DFT results

trigonal HfNb2Mo3N6 [#149], substitutional Ta impurity at the Nb site (Ta_Nb) (site 2 of 2), 1 out of 6
functional: MS1
remark: doubtful: it includes the strain energy of another functional's geometry
energy of substitution: 0.21 eV

Nb5Te4 [I4/m], P substituting for Te, 1 in 12
functional: hybrid DFT (HSE06)
energy of substitution: -0.98 eV

InGa7Te4S4 [P3m1], As substituting for Te (site 2 of 4), 1 in 12
functional: r2SCAN+D3(BJ)-ATM
energy of substitution: 0.90 eV

A15 V3As [Pm-3n], Zr substituting for V, 1 in 24
functional: DFT (r2SCAN)
energy of substitution: 1.35 eV

TaPt3S4Se4 [P3m1], I substituting for S (site 4 of 4), 1 in 12
functional: rVV10
energy of substitution: 0.34 eV

hexagonal Co6SiGe2 [#189], substitutional Zn impurity at the Ge site (Zn_Ge), 1 out of 6
functional: r2SCAN+rVV10
remark: doubtful: it includes the strain energy of another functional's geometry
energy of substitution: 0.21 eV

rhombohedral SrZrPI [#160], substitutional Ca impurity at the Sr site (Ca_Sr), 1 out of 7
functional: OFR2
remark: doubtful: it includes the strain energy of another functional's geometry
energy of substitution: 0.03 eV

cubic LiScPdSn [#216], substitutional Ga impurity at the Sn site (Ga_Sn), 1 out of 8
functional: vdW-DF
remark: doubtful: it includes the strain energy of another functional's geometry
energy of substitution: 0.26 eV

tetragonal ordered Ga0.125Al0.875P [#111], substitutional Si impurity at the Al site (Si_Al) (site 2 of 4), 1 out of 14
functional: hybrid DFT (HSE06)
remark: doubtful: it includes the strain energy of another functional's geometry
energy of substitution: 2.13 eV

monoclinic ordered GaTe0.125Se0.375S0.5 [#6], substitutional P impurity at the S site (P_S) (site 1 of 4), 1 out of 8
functional: r2SCAN+D3(BJ)-ATM+SOC
remark: doubtful: it includes the strain energy of another functional's geometry
energy of substitution: 1.78 eV

NbRuCoAg [Pmmm], Au substituting for Co, 1 in 8
functional: DFT (r2SCAN)
energy of substitution: -0.09 eV

monoclinic Li4SeO5 [#15], substitutional vanadium impurity at the Se site, 1 out of 4
functional: DFT (PBEsol)
energy of substitution: -4.18 eV

trigonal NbGe2 [#153], substitutional Mg impurity at the Ge site (Mg_Ge), 1 out of 18
functional: DFT (PBEsol)
energy of substitution: 0.71 eV

K3BAs2 [C2/c], Te substituting for As, 1 in 8
functional: hybrid DFT (HSE06)
energy of substitution: 0.52 eV

cubic La3Te4 [#220], substitutional Cl impurity at the Te site (Cl_Te), 1 out of 16
functional: hybrid DFT (HSE06)
remark: doubtful: it includes the strain energy of another functional's geometry
energy of substitution: -0.32 eV

trigonal ordered Hf0.6Ti0.4Se1.8Te0.2 [#156], substitutional Ta impurity at the Hf site (Ta_Hf) (site 1 of 3), 1 out of 9
functional: HSE06+D3(BJ)
remark: doubtful: it includes the strain energy of another functional's geometry
energy of substitution: 2.23 eV

YInO3 [P63cm], Si substituting for In, 1 in 6
functional: r2SCAN+rVV10
energy of substitution: -1.48 eV

IrAg2Zn5 [C2/m], Pt substituting for Ir, 1 in 4
functional: hybrid DFT (HSE06)
energy of substitution: -0.70 eV

YZn2Al2 [I4/mmm], In substituting for Al, 1 in 10
functional: DFT-LDA
remark: doubtful: it includes the strain energy of another functional's geometry
energy of substitution: 0.38 eV

TiTaMoRh [F-43m], Mn substituting for Mo, 1 in 8
functional: PET-OMat-S (machine-learned potential)
energy of substitution: 0.12 eV

full-Heusler ScPd2Sn, substitutional W impurity at the Sc site (W_Sc), 1 out of 8
functional: hybrid DFT (HSE06)
remark: doubtful: it includes the strain energy of another functional's geometry
energy of substitution: 4.23 eV

MoAl5 [R-3c], Zn substituting for Mo, 1 in 8
functional: DFT (PBEsol)
energy of substitution: 2.74 eV

TaP [I41md], Hf substituting for Ta, 1 in 18
functional: DFT-LDA
remark: doubtful: it includes the strain energy of another functional's geometry
energy of substitution: -0.37 eV

monoclinic Sc3SnO [#12], substitutional Mn impurity at the Sn site (Mn_Sn), 1 out of 6
functional: hybrid DFT (HSE06)
remark: doubtful: the cell isn't fully relaxed
energy of substitution: 1.28 eV

orthorhombic Sr2Ag3Zn [#69], substitutional Ga impurity at the Zn site (Ga_Zn), 1 out of 6
functional: r2SCAN+SOC
remark: doubtful: it includes the strain energy of another functional's geometry
energy of substitution: -0.23 eV

orthorhombic Cu2HgSiS4 [#31], substitutional Zn impurity at the Hg site (Zn_Hg), 1 out of 4
functional: DFT (PBEsol)
energy of substitution: -1.14 eV

A15 V3Sn [#223], substitutional Ag impurity at the vanadium site (Ag_V), 1 out of 24
functional: MACE-MPA-0 (machine-learned potential)
energy of substitution: 1.05 eV

Hf3RhCu2Al3 [P31m], Fe substituting for Rh, 1 in 6
functional: DFT (r2SCAN)
energy of substitution: 2.21 eV

tetragonal ordered Ga0.625Al0.375As [#115], substitutional Te impurity at the As site (Te_As) (next to 1 Al and 3 Ga), 1 out of 32
functional: DFT (r2SCAN)
remark: doubtful
energy of substitution: 1.13 eV

tetragonal SrCoRuGe2 [#119], substitutional Ir impurity at the Co site (Ir_Co), 1 out of 5
functional: DFT (PBEsol)
energy of substitution: -0.64 eV

m-ZrO2, substitutional Sb impurity at the Zr site (Sb_Zr), 1 out of 16
functional: hybrid DFT (HSE06)
energy of substitution: 8.19 eV

L12 Au3Cu, substitutional Cd impurity at the Cu site (Cd_Cu), 1 out of 8
functional: DFT (r2SCAN)
energy of substitution: -0.46 eV